Simulation summary

We ran vdW-DF-cx on monoclinic In5CP2N2 (space group C2/m) (remark: doubtful: it includes the strain energy of another functional's geometry) and found that its mixing energy relative to In5CN4 and In5CP4 in the I4/m structure is 113.0 meV atom⁻¹.